When Zn2PBr (space group No. 156) is calculated with PBEsol+D3(BJ), the volume is 22.5 Å³ per atom.
When HfNbMo2Co4Si4 (space group No. 6) is calculated with SevenNet-l3i5 (machine-learned potential), the volume is 13.2 Å³ per atom.
We ran MACE-MPA-0 (machine-learned potential) on Co3Ir (space group No. 44) and found that its volume is 12.0 Å³ per atom.
When SbI3F8 (space group P-1) is calculated with DFT-LDA, the volume is 17.3 Å³ per atom.
When ZnCdHfSnO6 (space group No. 146) is calculated with DFT (PBEsol), the volume is 12.0 Å³ per atom.
We ran PET-OMat-S (machine-learned potential) on Fe2CoNi (space group Cmcm) and found that its volume is 11.4 Å³ per atom.
When Bi2Sb2SeTe5 (space group No. 6) is calculated with SevenNet-l3i5+D3(BJ) (machine-learned potential), the volume is 31.7 Å³ per atom.
When YNb2V4Sn6 (space group No. 21) is calculated with PET-OMAD-S (machine-learned potential), the volume is 19.0 Å³ per atom.